DFT results

According to r2SCAN+rVV10, InEt3 adsorbed on hydroxylated wurtzite ZnO(10-10), with 3.0 terminal OH, 3.0 bridging OH and 3.0 H2O per nm² (molecularly adsorbed at 0.75 per nm²) has a deformation energy of the surface of 0.42 eV, an E(adsorbate in adsorbed geometry) − E(relaxed free adsorbate) of 0.18 eV, an adsorbate-surface interaction energy E_int at the adsorbed geometry of -1.87 eV and a non-local van der Waals contribution to the adsorption energy of -0.59 eV.
According to r2SCAN+rVV10, MeSH adsorbed on amorphous SiO2 with 4.1 OH per nm² (molecularly adsorbed at 0.69 per nm²) (remark: one small patch, and a learned potential made the glass; the surface is metastable, as it has a lower form) has a deformation energy of the surface of 0.11 eV, an E(adsorbate in adsorbed geometry) − E(relaxed free adsorbate) of 0.00 eV, an adsorbate-surface interaction energy E_int at the adsorbed geometry of -0.76 eV, a non-local van der Waals contribution to the adsorption energy of -0.22 eV, a change in zero-point vibrational energy on adsorption of 0.04 eV and a highest normal-mode wavenumber of the adsorbate in the harmonic approximation of 3158 cm⁻¹.
At the r2SCAN+rVV10 level, AlCl3 adsorbed on bare cubic TaN(100), distorted (coverage 0.65 per nm², intact) (remark: the thin slab distorts; the surface is metastable, as it has a lower form) shows a deformation energy of the surface of 0.60 eV, an E(adsorbate in adsorbed geometry) − E(relaxed free adsorbate) of 0.96 eV, an adsorbate-surface interaction energy E_int at the adsorbed geometry of -4.95 eV, a non-local van der Waals contribution to the adsorption energy of -0.45 eV, a change in zero-point vibrational energy on adsorption of 0.04 eV and a highest normal-mode wavenumber of the adsorbate in the harmonic approximation of 780 cm⁻¹.
At the r2SCAN+rVV10 level, the C₂H₆/β-Ga₂O₃(010) adsorption system, bare surface (molecularly adsorbed at 0.73 per nm²) (remark: the surface is metastable, as it has a lower form) shows a deformation energy of the surface of 0.07 eV, an E(adsorbate in adsorbed geometry) − E(relaxed free adsorbate) of 0.07 eV, an adsorbate-surface interaction energy E_int at the adsorbed geometry of -0.77 eV and a non-local van der Waals contribution to the adsorption energy of -0.23 eV.
According to r2SCAN+rVV10, MeSH adsorbed on bare Si(100), with buckled dimers (p(2×2)) (molecularly adsorbed at 0.85 per nm²) (remark: at best metastable, as a reacted form is lower in r2SCAN+rVV10) has a deformation energy of the surface of 0.19 eV, an E(adsorbate in adsorbed geometry) − E(relaxed free adsorbate) of 0.02 eV, an adsorbate-surface interaction energy E_int at the adsorbed geometry of -1.55 eV, a non-local van der Waals contribution to the adsorption energy of -0.22 eV, a change in zero-point vibrational energy on adsorption of 0.04 eV and a highest normal-mode wavenumber of the adsorbate in the harmonic approximation of 3154 cm⁻¹.
At the r2SCAN+rVV10 level, atomic H adsorbed on diamond(111), with one H on each top C atom (θ = 1.14 nm⁻²) shows a deformation energy of the surface of 0.01 eV, an adsorbate-surface interaction energy E_int at the adsorbed geometry of -0.13 eV, a non-local van der Waals contribution to the adsorption energy of -0.04 eV, a change in zero-point vibrational energy on adsorption of 0.04 eV and a highest normal-mode wavenumber of the adsorbate in the harmonic approximation of 418 cm⁻¹.
According to r2SCAN+rVV10, H2 adsorbed on amorphous HfO2 with 6.7 OH per nm² (coverage 0.84 per nm², intact) (remark: one small patch, and a learned potential made the glass) has a deformation energy of the surface of 0.00 eV, an E(adsorbate in adsorbed geometry) − E(relaxed free adsorbate) of 0.00 eV, an adsorbate-surface interaction energy E_int at the adsorbed geometry of -0.13 eV, a non-local van der Waals contribution to the adsorption energy of -0.06 eV, a change in zero-point vibrational energy on adsorption of 0.07 eV and a highest normal-mode wavenumber of the adsorbate in the harmonic approximation of 4328 cm⁻¹.
At the r2SCAN+rVV10 level, SiBr₄ adsorbate on a fluorinated α-Al₂O₃(0001) slab, 15.3 bridging F atoms/nm² (molecularly adsorbed at 0.73 per nm²) shows a deformation energy of the surface of 0.00 eV, an E(adsorbate in adsorbed geometry) − E(relaxed free adsorbate) of 0.00 eV, an adsorbate-surface interaction energy E_int at the adsorbed geometry of -0.37 eV, a non-local van der Waals contribution to the adsorption energy of -0.30 eV, a change in zero-point vibrational energy on adsorption of 0.01 eV and a highest normal-mode wavenumber of the adsorbate in the harmonic approximation of 490 cm⁻¹.